PBEsol run on modified spinel Mg2SiO4, +0.5% uniaxial strain along [001] finished: maximum distance from Mg to its first-shell neighbors = 2.134 Å, average strain perpendicular to the loading direction = -0.118 %
PBEsol run on ordered Mg0.4Zn0.6O (Imm2) finished: maximum distance from Mg to its first-shell neighbors = 1.971 Å
PBEsol run on Mg3PAs (Cmme), -2.4% uniaxial strain along [001] finished: maximum distance from Mg to its first-shell neighbors = 2.667 Å, average strain perpendicular to the loading direction = 0.600 %
rev-vdW-DF2 run on MgGeO2 (C2/m), at 5 GPa finished: maximum distance from Mg to its first-shell neighbors = 2.143 Å, volumetric strain = -6.540 %
PBEsol run on Mg10AlAs (Amm2), +2.4% uniaxial strain along [010] finished: maximum distance from Mg to its first-shell neighbors = 3.274 Å, average strain perpendicular to the loading direction = -0.712 %
r2SCAN run on NaMgF3 (Pnma), +0.75% biaxial strain in the (001) plane finished: maximum distance from Mg to its first-shell neighbors = 1.990 Å
r2SCAN run on MgMo4Al (C2/m), -2.4% biaxial strain in the (001) plane finished: maximum distance from Mg to its first-shell neighbors = 3.326 Å, strain perpendicular to the (001) plane = 2.286 %
PBE run on BaCaMg2Zn2 (Amm2), +2% biaxial strain in the (100) plane finished: maximum distance from Mg to its first-shell neighbors = 3.675 Å, strain perpendicular to the (100) plane = -1.621 %
r2SCAN run on Mg3FeSi2O8 (Pmc21), +2% biaxial strain in the (001) plane finished: maximum distance from Mg to its first-shell neighbors = 2.235 Å, strain perpendicular to the (001) plane = -1.633 %
PBE run on β-NaFeO2-type MgSiN2 finished: maximum distance from Mg to its first-shell neighbors = 2.135 Å
PBEsol run on ordered MgSe0.75Te0.25 (Cm), -1.5% biaxial strain in the (001) plane finished: maximum distance from Mg to its first-shell neighbors = 2.744 Å, strain perpendicular to the (001) plane = 1.669 %
PBEsol run on MgCo3O4 (P2/m), -3.6% uniaxial strain along [010] finished: maximum distance from Mg to its first-shell neighbors = 2.083 Å, average strain perpendicular to the loading direction = 1.011 %